Calculated properties

formula; case; functional; remark; result
the gas-phase dissociative electron attachment e⁻ + SeHMe → SeMe + H⁻; -; r²SCAN-D4//ωB97X-D3(BJ); not checked against measurements; thermochemical threshold energy at 0 K 2.44 eV
freestanding HfO2 membrane with (001) faces and 6 cation layers, derived from the polar oIII polymorph (Pca2_1); polar c axis, 2 HCl adsorbed on each surface per 26 Å² cell, surfaces labeled by the as-cut polarization; r²SCAN on r²SCAN+rVV10 geometries; "not checked against measurements; the film left that phase as it relaxed, and what it became depends on the search"; "excess energy per surface area (mean of both faces, relative to the crystal and free HCl at 0 K) -0.072 J/m²; energy relative to the bulk monoclinic (P21/c) phase and free HCl at 0 K 42.0 meV per cation"
splitting of SiHCH3* into co-products CH3* and SiH* on the (110) face of tungsten; -; rev-vdW-DF2; not checked against measurements; reaction energy (each species adsorbed separately) -0.08 eV
Ru(CO) + F⁺ dissociation channel of isolated RuF(CO)⁺; -; ωB97M-V//ωB97X-D3(BJ); "not checked against measurements; a ground state's spin is unsure"; dissociation energy at 0 K 13.18 eV